DFT results

With HSE06, we obtain for AlF6Li2Na in R-3 an energy of formation of -3.33 eV per atom.

Calculations on Ba4MgSe5 in R-3m with SevenNet-l3i5 (machine-learned potential) yield a shear modulus (Hill average) of 11.12 GPa, a Young's modulus (Hill average) of 30.33 GPa, an elastic constant C11 of 45.90 GPa, an elastic constant C12 of 35.67 GPa, an elastic constant C13 of 28.68 GPa and an elastic constant C33 of 57.50 GPa.

With r2SCAN+rVV10, we obtain for CuPdSc in Cmcm a density of states within about 0.2 eV of the Fermi level of 0.669 states/eV per atom.

Calculations on In4N2PSb in P3m1 (-2% biaxial strain in the (0001) plane) with GAM yield a mean in-plane stress, positive in tension of -1.903 GPa.

With PBEsol+D3(BJ), we obtain for CaClO2Sb in P2_1/m (+2% biaxial strain in the (001) plane) a volume of 18.4 Å³ per atom.

With EAM (force field), we obtain for Cu3PtTa2 in R-3m (on the lattice of Ta2PtAl3) (remark: doubtful: it relaxed to a cell whose proportions differ from the given one's by over 8%) a lowest optical phonon at the zone centre (negative if imaginary) of -72.35 cm⁻¹.

Calculations on Al2BGaP4 in R3m (+2.4% biaxial strain in the (0001) plane) with r2SCAN yield a strain normal to the (0001) plane of -1.011 %.

With r2SCAN, we obtain for Ga5P4Sb in I-4m2 (on the lattice of Ga5As4Sb) (remark: without LO-TO splitting) a top optical phonon of 339 cm⁻¹.